Computed values

## amorphous In-Ga oxide (In:Ga = 1:5), O atom (bonded to 1 In and 2 Ga; 3.04 Å from the defect) at an O vacancy (charge +2; the missing O was bonded to 3 Ga; nearest metals Ga at 1.8 Å, Ga at 2.0 Å, Ga at 2.3 Å, Ga at 2.5 Å and Ga at 3.2 Å)
DFT (r2SCAN) results
remark: such values missed their lab check; a learned potential made the glass; includes a lasting rearrangement of the glass
¹⁷O quadrupolar coupling constant C_Q: 3.62 MHz
electric field gradient asymmetry parameter: 0.06

## amorphous Ga-Zn-O with Ga:Zn = 2:1, O atom (bonded to 2 Ga and 1 Zn; 2.58 Å from the defect) at an O vacancy with one H 2.8 Å away (charge -1; as H on metal; the missing O was bonded to 2 Ga and 1 Zn; the metals nearest to the vacant site are Ga at 1.5 Å, Ga at 1.5 Å, Zn at 2.6 Å, Ga at 3.5 Å and Zn at 3.5 Å)
HSE06 on r2SCAN geometries results
remark: such values missed their lab check; a learned potential made the glass; metals trap two of the electrons
¹⁷O quadrupolar coupling constant C_Q: 5.78 MHz

## amorphous In-Zn-O with In:Zn = 2:1, O atom (bonded to 3 In and 1 Zn; 2.97 Å from the defect) at interstitial H (charge -1; as a hydroxyl; nearest metals In at 2.4 Å, In at 2.7 Å, In at 2.7 Å, In at 2.8 Å and Zn at 2.8 Å)
LAK on r2SCAN geometries results
remark: such values missed their lab check; a learned potential made the glass; the structure isn't a minimum in HSE06; it may ionize in a larger cell; metals trap two of the electrons, and in HSE06 such forms are almost never as stable as charge +1
¹⁷O quadrupolar coupling constant C_Q: -1.69 MHz

## amorphous In-Ga-O with In:Ga = 2:1, O atom (bonded to 2 In and 1 Ga; 2.30 Å from the defect) at interstitial H (charge -1; as H on metal; nearest metals Ga at 1.7 Å, In at 1.9 Å, Ga at 3.0 Å, In at 3.2 Å and In at 3.4 Å)
LAK on r2SCAN geometries results
remark: such values missed their lab check; a learned potential made the glass; the structure isn't a minimum in HSE06; usually not the lowest form at this charge
¹⁷O quadrupolar coupling constant C_Q: 5.69 MHz